Calculations on the reaction MoCl4* → MoCl3* + Cl* on Si-terminated tetragonal MoSi2(112) precovered with 6.5 CH3 per nm² (1.24 nm² cell) with rev-vdW-DF2 (remark: the layer has a lower arrangement that the search missed; the surface itself rearranges; the layer rearranges into a higher form than its reference, and a lower one may exist; may include a further rebuilding of the surface) yield a d(Mo–Cl) at the transition state for the bond being cleaved of 2.87 angstrom, a rigid-slab imaginary frequency at the first-order saddle point, given as a positive number of 55 cm^-1, a net adsorbate charge at the transition state from Bader analysis of -1.34 e and an E_ZPE(TS) − E_ZPE(IS) of -0.01 eV.

With rev-vdW-DF2, we obtain for the reaction MoOCl4* → MoOCl3* + Cl* on Mo(321) precovered with 7.2 CO per nm² (1.11 nm² cell) (remark: the layer rearranges into a higher form than its reference, and a lower one may exist) a d(Mo–Cl) at the transition state for the bond being cleaved of 2.92 angstrom, a rigid-slab imaginary frequency at the first-order saddle point, given as a positive number of 74 cm^-1, a net adsorbate charge at the transition state from Bader analysis of -1.95 e and an E_ZPE(TS) − E_ZPE(IS) of -0.02 eV.